According to DFT-LDA, the (101) surface of Mn2NiAl3 (P4/mmm) (8.0 Å film) (remark: doubtful: it includes the strain energy of another functional's geometry) has an E_surf of 2.5 J/m2. At the HSE06 hybrid DFT level, the Ta7Cr6 (10-11) surface (R-3m) (film thickness 8.4 Å) (remark: doubtful: it includes the strain energy of another functional's geometry) shows an E_surf of 3.3 J/m2. At the WC level, the (110) surface of HfPd4Zn5 (P4/mmm) (8.7 Å film) (remark: doubtful: it includes the strain energy of another functional's geometry) shows an E_surf of 1.7 J/m2. At the r2SCAN meta-GGA level, the Zn5Se3Te2 (11-20) surface (R3m) (film thickness 4.1 Å) shows an E_surf of 0.3 J/m2. At the r2SCAN+rVV10 level, the ZrNiGe (001) surface (Pnma) (film thickness 3.6 Å) shows an E_surf of 2.4 J/m2. According to r2SCAN meta-GGA, the (110) facet of Z phase (NbCrN) (film thickness 10.6 Å) has an E_surf of 2.2 J/m2. According to r2SCAN meta-GGA, the Mn2Co3Ge (10-10) surface (P-3m1) (film thickness 6.9 Å) (remark: doubtful: it includes the strain energy of another functional's geometry) has an E_surf of 2.5 J/m2. According to HSE06 hybrid DFT, the NbVO5 (010) surface (P2_1/m) (film thickness 5.5 Å) has an E_surf of 0.5 J/m2. According to r2SCAN+D3(BJ)-ATM, the (010) surface of VWAsP (Pmn21) (5.7 Å film) has an E_surf of 2.4 J/m2. At the DFT (PBEsol) level, the TiFe2Al5 (100) surface (I4/mmm) (film thickness 9.8 Å) shows an E_surf of 2.1 J/m2. According to SCAN+rVV10, the rutile molybdenum dioxide (110) surface (film thickness 6.9 Å) (remark: doubtful: it includes the strain energy of another functional's geometry) has an E_surf of 1.5 J/m2. According to PBEsol+D3(BJ), the Ga3NP2 (010) surface (Imm2) (film thickness 10.9 Å) (remark: doubtful: it includes the strain energy of another functional's geometry) has an E_surf of 1.2 J/m2.